First-principles data

Sc2NiAu (Fm-3m, No. 225) was studied in DFT-r2SCAN, where its permittivity at 633 nm (ε1) equals 0.05 and its permittivity at 633 nm (ε2) equals 8.6. Within DFT-r2SCAN, Fe4BiSb12 (Im-3) is found to have a magnetic moment of 0.00 μB/atom. Within r2SCAN shifted to the HSE06 gap, EuI2·2H2O (C2/c, No. 15) is found to have a refractive index at 589 nm (nearly perpendicular to the ab plane) of 1.79, a refractive index at 589 nm (along b) of 1.89 and a refractive index at 589 nm (at 4° from a) of 1.90. Within DFT-r2SCAN, Au4Ge2Bi3 (P-1, No. 2) is found to have a plasma frequency of 5.44 eV, a rms Fermi velocity of 8.21 ×10⁵ m/s, a resistivity times mean free path of 14.5 ×10⁻¹⁶ Ω m², a lowest plasma frequency of 4.88 eV, a highest plasma frequency of 5.80 eV and a resistivity times mean free path along best axis of 13.4 ×10⁻¹⁶ Ω m². Cs2Ba2US6 (C2/m, No. 12) was studied in r2SCAN+rVV10, where its field gradient Vzz (Cs) equals -8.13 ×10²¹ V/m², its field gradient's asymmetry (Cs) equals 0.58, its quadrupole coupling size (Cs) equals 0.674 MHz, its highest NQR line (Cs) equals 0.139 MHz, its field gradient Vzz (Ba) equals 8.15 ×10²¹ V/m² and its field gradient's asymmetry (Ba) equals 0.32. Na3NpPu3S8 (R-3m, No. 166) was studied in r2SCAN+rVV10 shifted to the HSE06 gap, where its refractive index at 589 nm (across c) equals 2.71 and its refractive index at 589 nm (along c) equals 2.19. Within r2SCAN+rVV10 shifted to the HSE06 gap, MoTeS (P6_3mc, No. 186) is found to have a refractive index at 589 nm (across c) of 5.49 and a refractive index at 589 nm (along c) of 3.89. Y3Co7Zn2 (R-3m, No. 166) was studied in DFT-r2SCAN, where its nearest neighbours (Co–Co) equals 2.49 Å, its nearest neighbours (Co–Zn) equals 2.52 Å, its nearest neighbours (Y–Co) equals 2.89 Å and its nearest neighbours (Y–Zn) equals 2.90 Å.